When an O interstitial defect neighboring a Hf atom occupying a Si lattice site in beta-silicon nitride (P63/m) (charge -1, spin 1/2, about C1 symmetry, nucleus: N with 2 Si at 1.70 to 1.78 Å and 1 Hf at 2.08 Å, 2.06 Å from the atom with the most spin) is calculated with DFT-HSE06 (remark: this charge is never the stable one), the net p spin on the atom (in its PAW sphere) is 0.335 electrons.

When GaN:Hf (P6₃mc) with [Hf] = 6.1×10²⁰ cm⁻³ (1.39% of Ga sites) (non-SOC calculation, ordered array of neutral impurities, host at its undoped r2SCAN lattice constants) is calculated with TASK on r²SCAN geometries (remark: not checked against measurements), the dopant scattering potential for electrons (rms matrix element times cell volume, between states 0.40 Å⁻¹ apart and 0.65 eV from the band edge) is 50 eV Å³.

We ran r²SCAN+rVV10 on a Wulff-shaped particle of θ (C2/m) Al2O3 (water chemical potential of -1.0 eV referenced to the isolated H2O molecule at 0 K, from bulk and surface energies alone) (remark: this method missed its lab check; rough under about 2 nm) and found that its equivalent sphere diameter below which it is more stable than the α (corundum, R-3c) phase (at that phase's density) is 0.97 nm.

When a missing Al atom neighboring an O interstitial defect in AlIr (Pm-3m) is calculated with LAK + defect scattering theory (remark: not checked against measurements; only metastable, as the same atoms are lower as a pair), the residual resistivity in the dilute limit is 46.3 μΩ cm per at.%.

We ran DD-PBE0 on HSE06 geometries on Li on Zn's site next to Zn on Ga's site in InGaZnO4 (P2/m) (Ga and Zn ordered in rows, charge +1, spin 3/2, about C1 symmetry, nucleus: In with 6 O at 2.15 to 2.24 Å, 4.45 Å from the atom with the most spin) (remark: the isotropic part lacks core polarization) and found that its isotropic ¹¹⁵In hyperfine coupling a is -16.3 MHz and its axial ¹¹⁵In hyperfine coupling b (A∥ = a + 2b) is 0.27 MHz.

When the gas-phase reaction Zr(OH)F3 + H2O → Zr(OH)2F2 + HF is calculated with transition-state theory with Eckart tunneling on r²SCAN-D4//ωB97X-D3(BJ) (remark: the same calculation in ωB97M-V missed its lab check on rates), the log10 of the rate constant in cm³ molecule⁻¹ s⁻¹ (100 °C, high-pressure limit) is -16.2, the log10 of the rate constant in cm³ molecule⁻¹ s⁻¹ (200 °C, high-pressure limit) is -14.7, the log10 of the rate constant in cm³ molecule⁻¹ s⁻¹ (300 °C, high-pressure limit) is -13.8 and the log10 of the rate constant in cm³ molecule⁻¹ s⁻¹ (400 °C, high-pressure limit) is -13.4.

When a Si atom occupying a La lattice site neighboring a N atom occupying an O lattice site in A-type lanthanum oxide (charge -2, on the O site with 6 La at 2.73 Å, atom: N with 1 Si at 1.81 Å and 5 La at 2.55 to 2.90 Å, part of the defect) is calculated with PBEsol ΔSCF on r²SCAN geometries (remark: such values missed their lab check), the core-level N 1s binding-energy shift (relative to N on O's site at charge -1) is 0.36 eV.

When a missing O atom neighboring a Na atom occupying a Zn lattice site in zinc oxide (ZnO) (Cs-symmetric defect, net charge -1) is calculated with DFT-r2SCAN, the mean distance from Na to 3 O neighbours (for the defect's Na) is 2.169 Å and the net spin moment is 0 μB.

We ran DFT-r2SCAN on a Zn atom (bonded to 4 O; 2.84 Å from the defect) at interstitial H (charge -1; as H on metal; nearest metals Zn at 1.6 Å, In at 2.0 Å, In at 2.7 Å, Zn at 2.7 Å and Zn at 2.8 Å) in amorphous InZnO_x (In/Zn = 1/1) (remark: such values missed their lab check; a learned potential made the glass; usually not the lowest form at this charge; includes a lasting rearrangement of the glass) and found that its quadrupole coupling C_Q of ⁶⁷Zn is 22.5 MHz and its field-gradient asymmetry η is 0.74.

We ran HSE06-D3(BJ)//r²SCAN+rVV10 on a neutral As atom on N's site in H-covered AlN(0001)-2×2 with N adatoms (1.00 nm² cell) (remark: r2SCAN+rVV10 missed its lab check; includes a rearrangement of the surface) and found that its segregation energy from the sixth atomic layer to an adatom's place (negative if favourable) is -4.16 eV, its segregation energy from the sixth atomic layer to the second atomic layer (negative if favourable) is -4.78 eV and its segregation energy from the sixth atomic layer to the fourth atomic layer (negative if favourable) is -0.42 eV.

When the third transition state in the aqueous cleavage of the Si-N bond of Si(NHSiH3)F2-NHSiH3 (a cluster model of silicon nitride) by two HF (3 further explicit waters, etchant at 1 mol/L, its parts already together, associative path; at this point: H transfer) is calculated with B3LYP-D4/C-PCM, the Si-N distance (bond to the leaving group) is 1.834 Å and the magnitude of the imaginary frequency is 406 cm-1.

When F-43m CdTe containing 2.3×10²⁰ cm⁻³ of Li_Cd defects (1.56% of Cd sites) (periodic doping, neutral charge state, lattice vectors held at pristine r2SCAN+rVV10 values, SOC off) is calculated with LAK on r²SCAN geometries (remark: not checked against measurements), the Fermi level below the valence band edge (undoped host with as many holes in rigid bands) is 0.080 eV and the density of states at the Fermi level (undoped host with as many holes in rigid bands) is 4.3e+21 per eV per cm³.

When the reaction Rh(acac)(cod)* → Rh(CH3C(O)CHC(CH2)O)(cod)* + H* on Rh(211) precovered with 5.6 Al per nm² (1.78 nm² cell, acac: acetylacetonate, cod: 1,5-cyclooctadiene) is calculated with RPBE//rev-vdW-DF2 (remark: it may split as it lands), the activation barrier from the adsorbed reactant is 0.56 eV.

When an intermediate in the gas-phase ligand-exchange reaction VCl4 + AlI3 → VCl3I + AlClI2 (doublet, with both the old and the new bonds, off the path) is calculated with ωB97X-D3(BJ), the entropy at 298 K and 1 bar relative to the separated reactants is -161.6 J/(mol K), the total Hirshfeld charge on the first reactant's atoms is 0.04 e and the net spin population on the first reactant's atoms is 0.99.

When a missing Ga atom neighboring a Ti atom occupying a Ga lattice site in β-gallium oxide (defect charge -2, Ga site with CN = 4, host d(Ga–O) = 1.84–1.87 Å) is calculated with DFT-r2SCAN, the Bader charge of O (mean over 2 atoms 1.9 Å from the defect's centre) is -1.25 e, the Bader charge of O (mean over 4 atoms 2.0 Å from the defect's centre) is -1.27 e, the Bader charge of Ga (mean over 4 atoms 2.9 Å from the defect's centre) is 1.97 e, the Bader charge of Ga (mean over 3 atoms 3.4 Å from the defect's centre) is 1.92 e and the Bader charge of O (mean over 2 atoms 3.8 Å from the defect's centre) is -1.27 e.

We ran DFT-HSE06 on a vanadium atom occupying an In lattice site in ordered In0.5Al0.5P (P-4m2) (remark: this method missed its lab check) and found that its highest stable charge is 0.00 e and its lowest stable charge is -1 e.

We ran binary-encounter-Bethe (BEB) theory on G0W0 levels//ωB97X-D3(BJ) on gaseous GaCl2(NC4H8) (name: dichloro(pyrrolidino)gallium) (remark: not checked against measurements) and found that its total electron-impact ionization cross section at 70 eV is 22.2 Å², its total electron-impact ionization cross section at 100 eV is 21.6 Å², its total electron-impact ionization cross section at 200 eV is 17.3 Å², its total electron-impact ionization cross section at 500 eV is 10.4 Å² and its total electron-impact ionization cross section at 1000 eV is 6.37 Å².

We ran a mean-field microkinetic model on rev-vdW-DF2 (worse than guessing on published processes) on thermal ALD of MoSi2 on Mo/Si-terminated tetragonal MoSi2(110) from MoBr4, then SiHCl3, then H2 (doses: 10 Pa for 2 s then 100 Pa for 10 s then 100 Pa for 10 s, with 5 s purges) (remark: this model missed its lab check; growth from the precursor alone may be false; some by-products' volatility is assumed; a dose's limit may be the assumed depth at some temperatures) and found that its lowest temperature of the ALD window (scanned from 50 to 400 °C) is 150 °C.

We ran r²SCAN on HSE06 geometries on a Nb atom occupying a Hf lattice site neighboring a C atom occupying an O lattice site in baddeleyite-type hafnium oxide (charge -2, spin 1/2, on the O site with 4 Hf at a mean 2.20 Å, about C1 symmetry, nucleus: Nb with 1 C at 1.99 Å and 6 O at 2.10 to 2.36 Å, part of the defect and with the most spin) (remark: transition-metal guests' couplings missed their lab check; the orbital term is left out, and may be large; in a test radical the isotropic part was over 25% off the all-electron value) and found that its axial ⁹³Nb hyperfine coupling b (A∥ = a + 2b) is -80.8 MHz.

We ran ωB97M-V/SMD//B3LYP-D4 on Si-N bond breaking by aqueous N(CH3)4⁺/OH⁻ etchant in the Si nitride model cluster Si(OH)2F-NHSiH3 (explicit solvation by 3 extra waters, 1 molar etchant in preassociated form, associative channel) (remark: this method missed its lab check; in ωB97M-V/SMD it lies below a neighboring minimum, so is no barrier from that side) and found that its Gibbs energy of the third transition state relative to the separated reactants (H transfer, 25 °C) is -1.1 kJ/mol.

We ran harmonic transition-state theory on optB88-vdW//rev-vdW-DF2 on the reaction SiCH3* + H* → CH4* + Si* on Si/Ti-terminated C54-TiSi2(131) (axes a < b < c) (remark: the same calculation in rev-vdW-DF2 missed its lab check on barriers) and found that its log10 of the forward rate constant in s⁻¹ (200 °C, per site at unit coverages) is -10.0, its log10 of the forward rate constant in s⁻¹ (300 °C, per site at unit coverages) is -5.9, its log10 of the forward rate constant in s⁻¹ (400 °C, per site at unit coverages) is -3.0 and its log10 of the backward rate constant in s⁻¹ (300 °C, per site at unit coverages) is -8.1.

We ran DFT (LDA) on wurtzite GaN alloyed with Li and Ta at 16.7% and 16.7% of the cation sites, respectively (0 GPa, Ga32Li8Ta8N48 quasirandom supercell, single configuration) (remark: not checked against measurements; the gap is narrow, which makes responses unsure; functionals disagree widely) and found that its electromechanical coupling kt² is 7.2 %.

When the etch step CH3F(g) → CH3 (on 1 P) + F (on 1 In) (CH3F breaking its C-F bond) on bare InP(110) (1.47 nm² cell) is calculated with r²SCAN+rVV10, the F-C distance at the transition state (a bond that the reaction breaks) is 1.81 Å and the lower bound on the transition state's imaginary frequency is 503 cm-1.

We ran HSE06 ΔSCF on r²SCAN+rVV10 geometries on a C atom (in C9H21O3Ti; bonded to H, O and 2 C; C-O 1.45 Å, C-C 1.51 to 1.52 Å; one of 2 alike) of the adsorbed product of the step Ti(OiPr)4 → Ti(OiPr)3* + OiPr* on clean anatase-TiO2(101) slab (areal coverage of 0.86 per square nanometer) (remark: not checked against measurements; the product may have lower forms) and found that its core-level C 1s binding-energy shift (relative to C bonded to H, O and 2 C in gaseous Ti(OiPr)4) is 0.22 eV.

We ran DFT-r2SCAN on a Ga atom (bonded to 4 O; to 5 O without the defect; 3.34 Å from the defect) at interstitial H (charge -1; as a hydroxyl; nearest metals Ga at 2.3 Å, Ga at 2.6 Å, In at 2.7 Å, Ga at 2.8 Å and Ga at 3.1 Å) in amorphous In-Ga oxide (In:Ga = 1:5) (remark: not checked against measurements; a learned potential made the glass; metals trap two of the electrons, and in HSE06 such forms are almost never as stable as charge +1; without the cell's charged background, about 0.2 eV higher per unit of positive charge; with the core hole its sign may differ) and found that its initial-state Ga 1s binding-energy shift (relative to its element's mean in the defect-free film) is -0.04 eV and its initial-state Ga 1s binding-energy shift (relative to the same atom without the defect) is -0.22 eV.

When the aqueous cleavage of the Si-O bond of Si(OH)3-OH by acetic acid (plus 3 explicit H2O, etchant conc. 1 M, proceeding associatively) is calculated with ωB97M-V/SMD//B3LYP-D4 (remark: this method missed its lab check; rough, as its top isn't a saddle), the gas-phase electronic part of the Gibbs energy barrier at 25 °C is 30.2 kJ/mol, the continuum solvation part of the Gibbs energy barrier at 25 °C is -9.6 kJ/mol, the zero-point part of the Gibbs energy barrier at 25 °C is -0.4 kJ/mol, the thermal enthalpy part of the Gibbs energy barrier at 25 °C is -0.9 kJ/mol and the entropic (-TΔS) part of the Gibbs energy barrier at 25 °C is 50.6 kJ/mol.

When the reaction IrF6* → IrF5* + F* on Si-terminated IrSi(011) (axes b < a < c) precovered with 3.8 N(CH3)2 per nm² (periodic surface cell of 1.57 square nanometres) is calculated with harmonic transition-state theory on r²SCAN+rVV10//rev-vdW-DF2 (remark: the same calculation in rev-vdW-DF2 missed its lab check on clean surfaces' barriers; the layer rearranges into a higher form than its reference, and a lower one may exist; may be too fast, as any rise to the separated fragments isn't counted), the log10 of the forward rate constant in s⁻¹ (200 °C) is 8.0, the log10 of the forward rate constant in s⁻¹ (300 °C) is 8.8 and the log10 of the forward rate constant in s⁻¹ (400 °C) is 9.3.

When the tetragonal P42/nmc phase of ZrO2 with Mg on 3.12% of the cation sublattice, 1.56% of O sites vacant for charge compensation and a further 3.12% vacant without compensation (0 GPa, Zr31MgO61 quasirandom supercell, single configuration) is calculated with DFT (LDA) (remark: not checked against measurements), the theoretical band gap (counting any defect levels) is 0.70 eV.

When the reaction Zn-O + H2 → Zn-H + H-O of one molecule with one Zn-O bond in Zn2SiO4 with an amorphous structure (at one 3.36 Å bond picked for a low transition state, with the attacked Zn bonded to 3 O, and the leaving O to 1 Si and 2 Zn at angles of 65°, 113° and 139° to the bond, with the molecule beside it, before it reacts) is calculated with r²SCAN+rVV10 (remark: a learned potential made the glass; other bonds change too), the Bader charge of the attacked Zn is 1.32 e, the Bader charge of the leaving O is -1.47 e, the Bader charge of the molecule's attacking H is -0.06 e and the Bader charge of the transferred H is 0.08 e.

When the reaction Al(dmap)* → Al* + dmap* on Al-terminated Ni2Al3(10-11) (dmap: 1-dimethylamino-2-propoxide) is calculated with RPBE//rev-vdW-DF2 (remark: DFT didn't follow the whole path), the activation barrier from the adsorbed reactant is 0.73 eV.

When an O atom (bonded to 2 In and 2 Zn; 3.04 Å from the defect) at interstitial H (charge +1; as a hydroxyl; nearest metals In at 2.6 Å, In at 2.6 Å, In at 2.7 Å, In at 2.7 Å and In at 2.8 Å) in amorphous In-Ga-Zn-O (In:Ga:Zn = 5:1:3) is calculated with DFT-r2SCAN (remark: such values missed their lab check; a learned potential made the glass), the quadrupole coupling C_Q of ¹⁷O is 3.21 MHz and the field-gradient asymmetry η is 0.41.

We ran LAK on r²SCAN geometries on an O atom (bonded to 2 In and 2 Zn; 3.34 Å from the defect) at an O vacancy (charge +2; the missing O was bonded to 1 In, 1 Ga and 2 Zn; nearest metals Zn at 1.9 Å, Zn at 2.2 Å, Ga at 2.4 Å, In at 2.6 Å and Zn at 3.1 Å) in amorphous In-Ga-Zn-O (In:Ga:Zn = 5:1:6) (remark: such values missed their lab check; a learned potential made the glass; the sign means little, as η is near 1) and found that its quadrupole coupling C_Q of ¹⁷O is 3.19 MHz.